Simulation summary

dried amorphous SiO2, with strained, exposed Si and 1.4 free OH per nm², B atom (bonded to 3 Cl, and to O of the surface) of intact adsorbed BCl3, coverage 0.69 per nm² by HSE06 ΔSCF on r2SCAN+rVV10 geometries (remark: its lab check passed, but had no case like this; one small patch, and a learned potential made the glass; the surface is metastable, as it has a lower form; at best metastable, as a reacted form is lower) => B 1s binding energy (referenced to the vacuum level of the adsorbate-free surface, calibrated to one measured line) 198.85 eV